Simulation summary

Formula, Case, Functional, Remark, Initial-state chemical shift of the O 1s binding energy from its mean in the defect-free film [eV], Initial-state ΔBE(O 1s) vs. the same atom without the defect [eV]
am-Ga2O3, "O atom (bonded to 3 Ga; 3.32 Å from the defect) at an O vacancy holding two H (charge 0; as two H on metals; the missing O was bonded to 3 Ga; nearest metals Ga at 1.8 Å, Ga at 1.9 Å, Ga at 2.0 Å, Ga at 2.8 Å and Ga at 3.2 Å)", r²SCAN, not checked against measurements; a learned potential made the glass; with the core hole its sign may differ, -0.31, 0.01
am-In2O3, "O atom (bonded to 4 In; 3.13 Å from the defect) (the lower in shift of 2 such) at interstitial H (charge -1; as a hydroxyl; nearest metals In at 2.5 Å, In at 2.6 Å, In at 2.7 Å, In at 2.9 Å and In at 3.0 Å)", r²SCAN, "not checked against measurements; a learned potential made the glass; it may ionize in a larger cell; metals trap two of the electrons, and in HSE06 such forms are almost never as stable as charge +1; without the cell's charged background, about 0.2 eV higher per unit of positive charge; with the core hole its sign may differ", -0.25, 0.02
amorphous Ga-Zn-O with Ga:Zn = 1:5, "O atom (bonded to 2 Ga and 2 Zn; to 2 Ga and 1 Zn without the defect; 3.85 Å from the defect) at an O vacancy with one H 2.3 Å away (charge -1; as H on metal; the missing O was bonded to 2 Ga and 1 Zn; the metals nearest to the vacant site are Ga at 1.6 Å, Ga at 1.8 Å, Zn at 2.5 Å, Zn at 2.9 Å and Zn at 3.3 Å)", r²SCAN, "not checked against measurements; a learned potential made the glass; metals trap two of the electrons, and in HSE06 such forms are almost never as stable as charge +1; without the cell's charged background, about 0.2 eV higher per unit of positive charge; with the core hole its sign may differ", -0.23, -0.14
"In-Ga-Zn oxide (amorphous, 2:3:1 metal atomic ratio)", "O atom (bonded to 2 In, 1 Ga and 1 Zn; 3.36 Å from the defect) at interstitial H (charge -1; as a hydroxyl; nearest metals In at 2.6 Å, Ga at 2.6 Å, In at 2.7 Å, Ga at 2.8 Å and In at 2.8 Å)", r²SCAN, "not checked against measurements; a learned potential made the glass; metals trap two of the electrons, and in HSE06 such forms are almost never as stable as charge +1; includes a lasting rearrangement of the glass; without the cell's charged background, about 0.2 eV higher per unit of positive charge; with the core hole its sign may differ", -0.01, -0.18
amorphous In-Ga-O with In:Ga = 1:1, "O atom (bonded to 1 In and 2 Ga; to 1 In and 3 Ga without the defect; 1.57 Å from the defect) at an O vacancy (charge +2; the missing O was bonded to 3 Ga; nearest metals Ga at 2.2 Å, Ga at 2.2 Å, Ga at 2.8 Å, Ga at 2.9 Å and Ga at 3.5 Å)", r²SCAN, "not checked against measurements; a learned potential made the glass; without the cell's charged background, about 0.2 eV higher per unit of positive charge; with the core hole its sign may differ", 1.18, 0.55
amorphous In-Ga-Zn oxide (In:Ga:Zn = 2:1:3), "O atom (bonded to 1 In and 2 Ga; 3.72 Å from the defect) at interstitial H (charge -1; as a hydroxyl; nearest metals Ga at 2.3 Å, In at 2.7 Å, Zn at 2.7 Å, In at 2.9 Å and In at 3.0 Å)", r²SCAN, "not checked against measurements; a learned potential made the glass; the structure isn't a minimum in HSE06; it may ionize in a larger cell; metals trap two of the electrons, and in HSE06 such forms are almost never as stable as charge +1; without the cell's charged background, about 0.2 eV higher per unit of positive charge; with the core hole its sign may differ", 0.17, 0.14
"In-Ga-Zn oxide (amorphous, 4:1:1 metal atomic ratio)", "O atom (bonded to 4 In; 3.12 Å from the defect) at interstitial H (charge -1; as a hydroxyl; nearest metals Zn at 2.4 Å, In at 2.5 Å, Zn at 2.7 Å, In at 2.8 Å and In at 3.0 Å)", r²SCAN, "not checked against measurements; a learned potential made the glass; it may ionize in a larger cell; metals trap two of the electrons, and in HSE06 such forms are almost never as stable as charge +1; without the cell's charged background, about 0.2 eV higher per unit of positive charge; with the core hole its sign may differ", -0.14, 0.24
amorphous Ga-Zn-O with Ga:Zn = 5:1, "O atom (bonded to 3 Ga; 2.81 Å from the defect) at an O vacancy with one H 3.9 Å away (charge +1; as H on metal; the missing O was bonded to 3 Ga; the metals nearest to the vacant site are Ga at 1.8 Å, Ga at 2.1 Å, Ga at 2.4 Å, Ga at 2.9 Å and Ga at 3.2 Å)", r²SCAN, "not checked against measurements; a learned potential made the glass; without the cell's charged background, about 0.2 eV higher per unit of positive charge; with the core hole its sign may differ", 0.56, 0.02
amorphous In-Ga oxide (In:Ga = 1:2), "O atom (bonded to 3 In and 1 Ga; 3.48 Å from the defect) at an O vacancy with one H 2.7 Å away (charge -1; as H on metal; the missing O was bonded to 1 In and 2 Ga; the metals nearest to the vacant site are Ga at 0.8 Å, In at 2.3 Å, Ga at 2.8 Å, Ga at 3.2 Å and Ga at 3.5 Å)", r²SCAN, "not checked against measurements; a learned potential made the glass; metals trap two of the electrons, and in HSE06 such forms are almost never as stable as charge +1; without the cell's charged background, about 0.2 eV higher per unit of positive charge; with the core hole its sign may differ", -0.32, -0.10
"In-Ga-Zn oxide (amorphous, 3:2:1 metal atomic ratio)", "O atom (bonded to 3 In; 3.04 Å from the defect) at an O vacancy holding one H (charge -1; as H on metal; the missing O was bonded to 2 In, 1 Ga and 1 Zn; nearest metals Ga at 2.1 Å, In at 2.1 Å, Zn at 2.5 Å, In at 2.5 Å and In at 3.6 Å)", r²SCAN, "not checked against measurements; a learned potential made the glass; metals trap two of the electrons, and in HSE06 such forms are almost never as stable as charge +1; includes a lasting rearrangement of the glass; without the cell's charged background, about 0.2 eV higher per unit of positive charge; with the core hole its sign may differ", -0.61, -0.32
amorphous In-Ga-O with In:Ga = 3:1, "O atom (bonded to 3 In; to 4 In without the defect; 2.40 Å from the defect) at an O vacancy holding one H (charge -1; as H on metal; the missing O was bonded to 4 In; nearest metals In at 1.7 Å, In at 2.3 Å, In at 2.4 Å, In at 2.7 Å and In at 3.2 Å)", r²SCAN, "not checked against measurements; a learned potential made the glass; it may ionize in a larger cell; metals trap two of the electrons, and in HSE06 such forms are almost never as stable as charge +1; without the cell's charged background, about 0.2 eV higher per unit of positive charge; with the core hole its sign may differ", -0.60, -0.14
amorphous In-Zn oxide (In:Zn = 2:1), "O atom (bonded to 4 In; 3.21 Å from the defect) at interstitial H (charge +1; as a hydroxyl; nearest metals Zn at 2.5 Å, In at 2.6 Å, In at 2.7 Å, In at 3.1 Å and Zn at 3.1 Å)", r²SCAN, "not checked against measurements; a learned potential made the glass; includes a lasting rearrangement of the glass; without the cell's charged background, about 0.2 eV higher per unit of positive charge; with the core hole its sign may differ", 0.13, -0.07
amorphous Ga-Zn-O with Ga:Zn = 2:1, "O atom (bonded to 3 Ga; 3.45 Å from the defect) at an O vacancy (charge +2; the missing O was bonded to 2 Ga and 1 Zn; nearest metals Ga at 1.8 Å, Zn at 2.3 Å, Ga at 2.4 Å, Ga at 3.1 Å and Ga at 3.1 Å)", r²SCAN, "not checked against measurements; a learned potential made the glass; without the cell's charged background, about 0.2 eV higher per unit of positive charge; with the core hole its sign may differ", 0.40, -0.18
amorphous In-Zn-O with In:Zn = 1:1, "O atom (bonded to 1 In and 3 Zn; 3.21 Å from the defect) at an O vacancy holding one H (charge +1; as H on metal; the missing O was bonded to 2 In and 2 Zn; nearest metals Zn at 1.9 Å, In at 2.1 Å, In at 2.2 Å, Zn at 2.3 Å and Zn at 3.0 Å)", r²SCAN, "not checked against measurements; a learned potential made the glass; without the cell's charged background, about 0.2 eV higher per unit of positive charge; with the core hole its sign may differ", 0.26, -0.08
"In-Ga-Zn oxide (amorphous, 1:1:4 metal atomic ratio)", "O atom (neighbours Ga at 1.92 Å (which has 4 O), Zn at 1.96 Å (4 O), Zn at 2.03 Å (3 O), Zn at 2.15 Å (5 O); 2.89 Å from the defect) at an O vacancy (charge 0; the missing O was bonded to 1 Ga and 2 Zn; nearest metals Ga at 1.5 Å, Zn at 1.7 Å, Zn at 2.2 Å, Zn at 3.1 Å and Zn at 3.2 Å)", r²SCAN, not checked against measurements; a learned potential made the glass; with the core hole its sign may differ, 0.39, 0.26
amorphous Ga-Zn oxide (Ga:Zn = 1:2), "O atom (bonded to 1 Ga and 3 Zn; 2.51 Å from the defect) at an O vacancy (charge 0; the missing O was bonded to 1 Ga and 3 Zn; nearest metals Zn at 1.4 Å, Ga at 1.7 Å, Zn at 1.9 Å, Zn at 2.4 Å and Zn at 3.4 Å)", r²SCAN, not checked against measurements; a learned potential made the glass; with the core hole its sign may differ, -0.03, 0.17
amorphous In-Zn-O with In:Zn = 5:1, "O atom (bonded to 2 In and 1 Zn; 2.79 Å from the defect) at an O vacancy (charge +2; the missing O was bonded to 2 In and 2 Zn; nearest metals Zn at 2.3 Å, In at 2.4 Å, In at 2.4 Å, Zn at 2.7 Å and In at 3.8 Å)", r²SCAN, "not checked against measurements; a learned potential made the glass; without the cell's charged background, about 0.2 eV higher per unit of positive charge; with the core hole its sign may differ", -0.13, 0.38
amorphous In-Ga oxide (In:Ga = 2:1), "O atom (bonded to 1 In and 2 Ga; 2.92 Å from the defect) at interstitial H (charge -1; as H on metal; nearest metals In at 1.8 Å, Ga at 2.5 Å, Ga at 2.8 Å, Ga at 2.9 Å and Ga at 3.0 Å)", r²SCAN, "not checked against measurements; a learned potential made the glass; usually not the lowest form at this charge; includes a lasting rearrangement of the glass; without the cell's charged background, about 0.2 eV higher per unit of positive charge; with the core hole its sign may differ", 0.11, -0.15
"In-Ga-Zn oxide (amorphous, 1:4:1 metal atomic ratio)", "O atom (bonded to 1 In, 2 Ga and 1 Zn; 3.37 Å from the defect) at interstitial H (charge -1; as a hydroxyl; nearest metals Ga at 2.4 Å, In at 2.7 Å, Ga at 3.0 Å, Ga at 3.3 Å and Ga at 3.4 Å)", r²SCAN, "not checked against measurements; a learned potential made the glass; metals trap two of the electrons, and in HSE06 such forms are almost never as stable as charge +1; includes a lasting rearrangement of the glass; without the cell's charged background, about 0.2 eV higher per unit of positive charge; with the core hole its sign may differ", 0.05, 0.09
"In-Ga-Zn oxide (amorphous, 5:1:6 metal atomic ratio)", "O atom (bonded to 1 In, 1 Ga and 2 Zn; 2.90 Å from the defect) at interstitial H (charge +1; as a hydroxyl; nearest metals Ga at 2.6 Å, In at 2.7 Å, In at 2.8 Å, In at 2.9 Å and Zn at 3.3 Å)", r²SCAN, "not checked against measurements; a learned potential made the glass; without the cell's charged background, about 0.2 eV higher per unit of positive charge; with the core hole its sign may differ", 0.35, -0.02
amorphous In-Zn-O with In:Zn = 1:3, "O atom (bonded to 3 In and 1 Zn; 3.08 Å from the defect) at interstitial H (charge +1; as a hydroxyl; nearest metals Zn at 2.4 Å, Zn at 2.5 Å, In at 2.6 Å, In at 2.9 Å and Zn at 2.9 Å)", r²SCAN, "not checked against measurements; a learned potential made the glass; includes a lasting rearrangement of the glass; without the cell's charged background, about 0.2 eV higher per unit of positive charge; with the core hole its sign may differ", -0.27, -0.29
"In-Ga-Zn oxide (amorphous, 2:1:1 metal atomic ratio)", "O atom (bonded to 1 In and 2 Ga; 3.71 Å from the defect) at an O vacancy holding two H (charge 0; as two H on metals; the missing O was bonded to 1 In, 2 Ga and 1 Zn; nearest metals Ga at 1.7 Å, Zn at 1.8 Å, In at 2.2 Å, Ga at 3.1 Å and In at 3.7 Å)", r²SCAN, not checked against measurements; a learned potential made the glass; with the core hole its sign may differ, -0.12, 0.21
amorphous In-Zn-O with In:Zn = 1:5, "O atom (bonded to 2 In and 2 Zn; 3.33 Å from the defect) at interstitial H (charge +1; as a hydroxyl; nearest metals Zn at 2.4 Å, Zn at 2.6 Å, Zn at 2.6 Å, Zn at 2.8 Å and Zn at 2.9 Å)", r²SCAN, "not checked against measurements; a learned potential made the glass; includes a lasting rearrangement of the glass; without the cell's charged background, about 0.2 eV higher per unit of positive charge; with the core hole its sign may differ", 0.76, -0.24
amorphous Ga-Zn-O with Ga:Zn = 1:1, "O atom (bonded to 2 Ga and 1 Zn; 3.34 Å from the defect) at interstitial H (charge -1; as a hydroxyl; nearest metals Zn at 2.4 Å, Ga at 2.5 Å, Ga at 2.6 Å, Zn at 2.7 Å and Ga at 3.0 Å)", r²SCAN, "not checked against measurements; a learned potential made the glass; metals trap two of the electrons; includes a lasting rearrangement of the glass; without the cell's charged background, about 0.2 eV higher per unit of positive charge; with the core hole its sign may differ", 0.00, -0.17